β-Si3N4(0001) with 6.0 NH2 and 6.0 NH per nm², band of the C-C stretch of CH3 bonded to C (mixed with the N-C stretch of CH3 bonded to N; the higher in wavenumber of 2 such; 2 modes per cell) at the reacting site before the step N-Hf(NH2)(NEtMe)2* + NH3 → N-Hf(NH2)2(NEtMe)* + HNEtMe (earlier: Hf(NEtMe)4 binds at N-H and loses NEtMe as HNEtMe, then NH3 replaces the grafted group's NEtMe with NH2, releasing HNEtMe), 1.5 nm² cell; r2SCAN+rVV10; average length of the stretching bonds 1.522 angstrom; Cartesian interatomic force constant along the bond 18.2 eV/Å²; contribution of the assigned motion to the band 35 %
gaseous LaCl2(OSiMe3), name: dichloro(trimethylsiloxo)lanthanum; binary-encounter-Bethe (BEB) theory on Hartree-Fock orbitals with an ωB97M-V threshold (remark: not checked against measurements); total cross section for ionization by electron impact at 12 eV 0.563 Å²; total cross section for ionization by electron impact at 15 eV 3.27 Å²; total cross section for ionization by electron impact at 20 eV 9.09 Å²; total cross section for ionization by electron impact at 30 eV 16.7 Å²; total cross section for ionization by electron impact at 50 eV 23.0 Å²; total cross section for ionization by electron impact at 70 eV 24.3 Å²
SiH3CH3/Si-terminated Mo3Si(110) with an I precoverage of 5.9 nm⁻², 1.35 nm² surface supercell; RPBE//rev-vdW-DF2 (remark: a rough estimate, and no saddle; the path's top lies elsewhere); barrier to passage of the molecule through the surface layer, measured from the gas phase 2.36 eV
a-InGaZnO (In:Ga:Zn = 2:1:3), O atom (bonded to 1 Ga and 2 Zn at 1.84 to 1.96 Å), sample 7, generated by quenching, no defect introduced; r2SCAN with semicore states (remark: such values missed their lab check; a learned potential made the glass); ¹⁷O quadrupole coupling C_Q (eQV_zz/h) 4.47 MHz
CH3CH(ads) → CH2CH(ads) + H(ads) on Al-terminated NiAl(100); harmonic transition-state theory on RPBE//rev-vdW-DF2; 200 °C forward rate constant, log10(k/s⁻¹) 2.3; 300 °C forward rate constant, log10(k/s⁻¹) 4.2; 400 °C forward rate constant, log10(k/s⁻¹) 5.5; base-10 logarithm of the per-site reverse rate constant in s⁻¹ at 300 °C and unit coverages 3.4
wurtzite GaN, substitutional Ca on the Ga site, charge 0, spin 1/2, about Cs symmetry, nucleus: Ga with 4 N at 1.93 to 1.95 Å, 4.67 Å from the atom with the most spin, mean of 2 alike; HSE; nuclear quadrupole coupling constant (NQCC) of gallium-69 -5.43 MHz; η_EFG 0.82; ∫(ρ↑ − ρ↓) dV over the atom's Voronoi cell 0.003 electrons; PAW-sphere p spin population of the atom 0.004 electrons; atomic d spin population ρ_d (PAW sphere) 0.002 electrons
amorphous Ga-Zn-O with Ga:Zn = 5:1, O atom (bonded to 3 Ga and 1 Zn at 1.86 to 2.43 Å), sample 5, generated by quenching, no defect introduced; r2SCAN with semicore states (remark: such values missed their lab check; a learned potential made the glass); ¹⁷O quadrupole coupling C_Q (eQV_zz/h) 2.12 MHz
wurtzite Al0.67Sc0.33N(0001) thin-film capacitor with its top and bottom Al(111) electrodes shorted together, 8 cation planes thick, ordered alloy with zigzag chains of the rarer cation, fcc Al strained to fit the film, abrupt single-domain model, polarized from bottom to top, with one N moved from the film's outermost layer into the electrode at the top interface, one per 55 Å², neutral cell; PBEsol with a finer k-mesh on r2SCAN+rVV10 geometries (remark: not checked against measurements; an electrode reconstructed); total-energy change for uptake of that nitrogen atom by the electrode 2.47 eV
Ru(acac)2(CO)2 adsorbed on Ru/Si-terminated CsCl-type RuSi(110), acac: acetylacetonate; rev-vdW-DF2 (remark: this method missed its lab check); adsorption energy (negative values indicate binding) -1.09 eV
Mo diffusion along the (11-23)[1-100] symmetric tilt grain boundary in hcp Ru; RPBE (remark: the same calculation in r2SCAN missed its lab check); energy difference between substitutional Mo and the most stable state of Mo there 0.00 eV; excess energy of the Mo_Ru–V_Ru defect complex over the most favorable Mo state there 1.55 eV; energy of interstitial or interstitialcy Mo above the most favourable Mo configuration there 1.55 eV
BaTiO3 (perovskite, 8 f.u. cell, 1 Sr in place of Ba, 1 Hf in place of Ti), one quasi-random supercell, stress: none, space group: R3m, pseudocubic axes: a ≤ b ≤ c; r2SCAN+rVV10 (remark: not checked against measurements); lattice parameter a 4.016 angstrom; lattice constant b 4.016 angstrom; cell length c 4.016 angstrom; cell volume per formula unit 64.78 Å3; mean metal–anion–metal bridging angle between octahedra 173.1 °; max. cell-angle deviation from 90° 0.2 °
GeS2 glass, reaction Ge-S + H2S → Ge-SH + H-S of one molecule with one Ge-S bond, for one representative 2.21 Å Ge–S bond, attacked Ge coordinated by 4 S, leaving S by 2 Ge, Ge–S–Ge angle 98°; r2SCAN+rVV10 (remark: not checked against measurements; a learned potential made the glass); energy of the pre-reaction complex relative to the gas-phase molecule and the bare glass 0.32 eV
HfZrO4 in Pc, No. 7, defect pair of substitutional Ga on the Hf site and substitutional Ga on the Hf site, polar orthorhombic phase, Hf and Zr in alternate (001) planes, charge -1, spin 1/2, about C1 symmetry, nucleus: Zr with 7 O at 2.03 to 2.29 Å, 2.19 Å from the atom with the most spin; DD-PBE0 on HSE06 geometries (remark: this charge is never the stable one; the isotropic part is numerically unsure by about 3 MHz; the isotropic part lacks core polarization); isotropic ⁹¹Zr HFCC 6.01 MHz
a-InGaZnO (In:Ga:Zn = 1:2:1), O atom (neighbours Ga at 1.88 Å (which has 4 O), Ga at 1.94 Å (5 O), Ga at 1.96 Å (4 O); 3.22 Å from the defect) at an O vacancy holding one H (charge +1; as H on metal; the missing O was bonded to 1 In and 2 Ga; nearest metals Ga at 1.8 Å, Ga at 2.2 Å, In at 3.3 Å, In at 3.4 Å and Ga at 3.5 Å); r2SCAN ΔSCF (remark: not checked against measurements; a learned potential made the glass; without the cell's charged background, about 0.2 eV higher per unit of positive charge); E_B(O 1s) − ⟨E_B(O 1s, defect-free film)⟩ 0.78 eV
GaAs(110) slab with each top Ga terminated by a single OH and each top As by a single H, C atom (in C2H6In; bonded to 3 H and In; one of 2 alike) of the adsorbed product of the step O-H* + InMe3 → O-InMe2* + CH4, surface concentration Γ = 0.74 nm⁻²; r2SCAN+rVV10 (remark: the surface is metastable, as it has a lower form; the product may have lower forms); internuclear distance of the carbon-hydrogen bond 1.09 angstrom; internuclear distance of the carbon-indium bond 2.16 angstrom; vertical distance above the highest heavy atom of the adsorbate-free surface 2.2 angstrom
CuAu-ordered GaAlAs2, Co interstitial defect, atomically ordered alloy; DD-RSH-CAM (remark: a lower state may be missing; this method missed its lab check on levels); zero-phonon line for electron capture in charge state +2 1.58 eV; relaxation energy for electron capture in charge state +2 0.55 eV; peak emission energy E_em for electron capture at charge +2 (if radiative) 1.03 eV; emission bandwidth at 300 K for electron capture by a center of charge +2 0.40 eV
amorphous In-Ga-Zn oxide (In:Ga:Zn = 1:1:2), Zn atom (neighbours O at 1.89, 1.98, 2.04 and 2.07 Å; nearest metal Ga at 2.70 Å; 3.66 Å from the defect) at an O vacancy (charge +2; the missing O was bonded to 2 In and 1 Ga; nearest metals In at 2.3 Å, In at 2.3 Å, Ga at 3.2 Å, Ga at 3.3 Å and Ga at 3.3 Å); HSE06 on r2SCAN geometries (remark: such values missed their lab check; a learned potential made the glass; includes a lasting rearrangement of the glass); electric quadrupole interaction constant C_Q(⁶⁷Zn) -26.1 MHz; quadrupolar asymmetry 0.63
hydroxyl-covered β-Ga2O3(010) surface bearing 5.8 terminal and 5.8 bridging OH groups nm⁻², reaction O-H* + Ti(OiPr)4 → O-Ti(OiPr)3* + iPrOH (first ligand exchange), surface cell area 1.37 nm²; r2SCAN+rVV10 (remark: this method missed its lab check on barriers; crowded by its periodic images); E_a from the adsorbed state 0.16 eV; transition state energy with respect to the isolated reactants -1.79 eV; barrier for the back reaction of the adsorbed products 0.16 eV
a-InGaZnO (In:Ga:Zn = 3:2:1), O atom (bonded to 1 In and 2 Ga; 2.80 Å from the defect) at interstitial H (charge -1; as a hydroxyl; nearest metals Ga at 2.3 Å, Zn at 2.6 Å, In at 2.7 Å, Ga at 2.7 Å and Ga at 3.0 Å); LAK on r2SCAN geometries (remark: such values missed their lab check; a learned potential made the glass; it may ionize in a larger cell; metals trap two of the electrons, and in HSE06 such forms are almost never as stable as charge +1); ¹⁷O quadrupole coupling C_Q (eQV_zz/h) 4.97 MHz
otherwise hydrogen-terminated Si(110) surface, band of the scissor of SiH2 bonded to C and Si (one mode per cell) at the reacting site before the step SiH2CH3* → SiH* + CH4(g) (at two bonded surface atoms (Si-SiH2CH3 and Si-H)), 1.3 nm² supercell; r2SCAN+rVV10 (remark: not checked against measurements); surface-normal component of the infrared intensity per cell 0.1 km/mol
amorphous In-Zn-O with In:Zn = 1:3, In atom (bonded to 6 O; 3.85 Å from the defect) at an O vacancy holding one H (charge -1; as H on metal; the missing O was bonded to 1 In and 3 Zn; nearest metals Zn at 1.9 Å, Zn at 2.1 Å, Zn at 2.1 Å, In at 2.2 Å and Zn at 3.1 Å); r²SCAN (remark: such values missed their lab check, which had only other elements; a learned potential made the glass; it may ionize in a larger cell; metals trap two of the electrons, and in HSE06 such forms are almost never as stable as charge +1); ¹¹⁵In quadrupole coupling C_Q (eQV_zz/h) -212 MHz; quadrupolar asymmetry 0.87
amorphous Ga-Zn-O with Ga:Zn = 1:2, O atom (bonded to 3 Ga; 3.54 Å from the defect) at interstitial H (charge +1; as a hydroxyl; nearest metals Zn at 2.5 Å, Ga at 2.5 Å, Zn at 2.6 Å, Zn at 2.9 Å and Zn at 3.1 Å); r²SCAN (remark: not checked against measurements; a learned potential made the glass; without the cell's charged background, about 0.2 eV higher per unit of positive charge; with the core hole its sign may differ); O 1s binding energy shift in the initial-state approximation, relative to the O mean in the pristine film 0.95 eV; initial-state O 1s core-level binding energy shift relative to the same atom in the defect-free structure 0.04 eV
gaseous SeEtF, name: ethylfluoroselenium; binary-encounter-Bethe (BEB) theory on G0W0 levels//ωB97X-D3(BJ) (remark: not checked against measurements); electron energy at the peak of the ionisation cross section 76 eV
HCHO* → CH2* + O* on EtCp-precovered Mo(110) (2.3 EtCp/nm²), 1.75 nm² surface supercell; rev-vdW-DF2; breaking C-O bond distance at the TS 1.89 angstrom; modulus of the imaginary harmonic frequency of the transition structure on a rigid slab 501 cm^-1; Q_ads^TS (Bader, net) -1.31 e; ΔE_ZPE‡ for the forward reaction -0.06 eV